rhombohedral CaHfCl6 (space group R-3, rhombohedral)
functional: PBEsol
calculated bandgap: 3.99 eV

tetragonal TaW6Nb (space group P4/mmm, tetragonal)
functional: HSE06
calculated bandgap: 0.00 eV

Ti3ZrRu4 (space group C2/m), on the lattice of Hf3ZrRu4
functional: HSE06
calculated bandgap: 0.00 eV

orthorhombic Mg3MoN4 (space group Pmn21, orthorhombic), +1.5% biaxial strain in the (010) plane, other dimensions held
functional: PBEsol
calculated bandgap: 3.00 eV